When a C atom (bonded to H and 2 C; one of 2 alike) of intact adsorbed thiophene on (-111)-oriented monoclinic HfO2 after surface hydroxylation (2.3 × 10¹⁴ terminal and 2.3 × 10¹⁴ bridging OH groups/cm²) (at a coverage of 0.76/nm²) is calculated with PBEsol ΔSCF on r²SCAN+rVV10 geometries (remark: not checked against measurements), the core-level C 1s binding-energy shift (relative to C bonded to H and 2 C in gaseous thiophene) is -0.57 eV.
When a C atom (bonded to H, 2 C and Ni; one of 8 alike) of intact adsorbed NiCp2 on bare NiSi(010), in the setting Pnma, whose b is the shortest axis (coverage 0.89 per nm²) is calculated with PBEsol ΔSCF on r²SCAN+rVV10 geometries (remark: not checked against measurements; the thin slab distorts; the surface is metastable, as it has a lower form; partly dissociated, with a bond stretched by over 18%; the hole is probably overscreened in this small cell; a charge-transfer final state, so the main line may lie higher), the C 1s binding energy shift relative to C bonded to 4 H in gas-phase CH4, with the work function of the adsorbate-free surface added is -1.41 eV.